Simulation summary

GGA-PBEsol gives the Sr3In2Sn2(100) surface (Immm) (film 11.4 angstroms in thickness) a surface energy of 0.81 J/m².
r²SCAN+D3(BJ) gives a neutral O vacancy (site 3 of 3) in KTaO3 (Cmmm) (30-atom cell) (remark: doubtful: the moment doesn't fit the electron count, so bands are partly filled on this k-mesh) a net spin moment of the cell of 1.369 μB and a largest spin moment on one atom of 0.086 μB.
r²SCAN gives the Sc4AgCu2Ga(10-10) surface (R-3m) (film 5.4 angstroms in thickness) a density of states within about 0.2 eV of the Fermi level of 0.779 states/eV per atom.
MACE-MPA-0 (machine-learned potential) predicts that LaIr2SnSb (P4/nmm) has an elastic constant C44 of 34.46 GPa, a Poisson's ratio (Hill average) of 0.395, a longitudinal speed of sound in a polycrystal of 3.690 km/s, a transverse speed of sound in a polycrystal of 1.537 km/s and an elastic Debye temperature of 184.4 K.
rVV10 predicts that the Zr2AuAg(110) surface (P4mm) (film 9.8 angstroms in thickness) (remark: doubtful: it includes the strain energy of another functional's geometry) has a surface energy of 1.65 J/m².
LDA gives Hg6ZnCdTe8 (P1) an energy of mixing from Hg3ZnTe4 and Hg3CdTe4 in the Pc structure of 0.315 meV/atom.
MS0 gives a neutral Al vacancy (site 2 of 3) in NbRu5NiAl5 (I-4m2) (24-atom cell) a density of states within about 0.4 eV of the Fermi level of 0.544 states/eV per atom.
rMS-RPBEl predicts that the Ag4SbSe4(110) surface (C2/m) (film 11.0 angstroms in thickness) has a density of states within about 0.2 eV of the Fermi level of 0.293 states/eV per atom.
HSE06+D3(BJ) predicts that Ta3MoS7Se (R3m) has a density of states within about 0.4 eV of the Fermi level of 0.436 states/eV per atom.
r²SCAN+D3(BJ) gives ordered Bi2Se1.5Te1.5 (Cm) a volume of 31.9 Å³ per atom.
LDA gives neutral V_P (site 2 of 2) in KNaMg2P2 (P4mm) (24-atom supercell) (remark: doubtful) a net spin moment of the cell of 0.000 μB and a largest spin moment on one atom of 0.000 μB.
r²SCAN predicts that the Ba2InO4(001) surface (I4/mmm) (film 6.6 angstroms in thickness) has a surface energy of 0.57 J/m².
r²SCAN predicts that KYSiSe3S (P21) has an energy of mixing from KYSiS4 and KYSiSe4 in the P21 structure of -1.095 meV/atom.
LDA gives Sn_Bi in β-KP2BiSe6 (substituted fraction x = 1/4) (remark: doubtful: it includes the strain energy of another functional's geometry) a substitution energy of 0.49 eV.
LDA predicts that the V5Co(010) surface (Cmmm) (film 18.3 angstroms in thickness) (remark: doubtful: it includes the strain energy of another functional's geometry) has a surface energy of 3.45 J/m².
PET-OMat-S+D3(BJ) (machine-learned potential) predicts that neutral Br_i in La2GeBr2 (P-3m1) (35-atom cell, chemical potentials of the pure elements) has a formation energy of -1.00 eV.
HSE12s predicts that the ordered Cs0.2Rb0.8Br(010) surface (Immm) (film 10.4 angstroms in thickness) has an electron affinity of 1.29 eV.
RS-DDH+SOC gives neutral V_Te (site 2 of 4) in MgCd5S2Te4 (P1) (24-atom supercell) a calculated widest gap near the Fermi level of 1.617 eV and a calculated gap between filled and empty levels of 1.617 eV.
AM05 predicts that a neutral Rh vacancy (4-fold site) in YRh6Si4 (P-6m2) (33-atom cell, from the pure elements) (remark: doubtful: it includes the strain energy of another functional's geometry) has a formation energy of 2.42 eV.
SevenNet-l3i5 (machine-learned potential) predicts that Fe3Ir (R-3m) has an elastic constant C44 of 59.63 GPa, a Poisson's ratio (Hill average) of 0.398, a longitudinal speed of sound in a polycrystal of 4.926 km/s, a transverse speed of sound in a polycrystal of 2.027 km/s and an elastic Debye temperature of 299.4 K.
WC predicts that the SrAgZn2In(100) surface (Imm2) (film 8.6 angstroms in thickness) has a work function of 3.48 eV.
GGA-PBEsol gives CuAg6Pd5Sn4 (Fmm2) a volume of 16.6 Å³ per atom.
HSE06 gives Cu3SbTe2Se2 (C2) a calculated band gap of 0.00 eV.
r²SCAN+SOC gives neutral V_Au (site 4 of 4) in Au4AgCu2Sn5 (P3m1) (36-atom cell, chemical potentials of the pure elements) (remark: doubtful: it includes the strain energy of another functional's geometry) a formation energy of 0.83 eV.
GGA-PBEsol gives neutral V_Cd (site 3 of 3) in ordered Cd0.75Zn0.25S (Cc) (32-atom cell, chemical potentials of the pure elements) (remark: doubtful) a formation energy of 3.95 eV.
WC gives the 1T-Li2NiO2(0001) surface (film 4.9 angstroms in thickness) a largest spin moment on one atom of 1.533 μB.
HSE06 predicts that a neutral N vacancy (site 1 of 4) in Al2B5N7 (Cm) (70-atom cell) has a calculated widest gap near the Fermi level of 1.926 eV, a calculated gap between filled and empty levels of 0.675 eV, a net spin moment of the cell of 1 μB and a largest spin moment on one atom of 0.123 μB.
GGA-PBEsol predicts that TiNi3 (P63/mmc) has a volume of 11.3 Å³ per atom.
LDA gives As_W in tungsten hemiboride (I4/mcm) (substituted fraction x = 1/16) a density of states within about 0.4 eV of the Fermi level of 0.508 states/eV per atom.
r²SCAN predicts that neutral Au_i in PdAu3Al (C2/m) (30-atom supercell) has a density of states within about 0.4 eV of the Fermi level of 0.286 states/eV per atom.
GGA-PBEsol gives Sc2Cu4Al5Ga (Cmmm) a volume of 15.4 Å³ per atom.
r²SCAN+SOC gives Hg substituting for Zn in Zr3Pt2PdZn3 (P31m) (1 in 9) (remark: doubtful: it includes the strain energy of another functional's geometry) a substitution energy of 0.34 eV.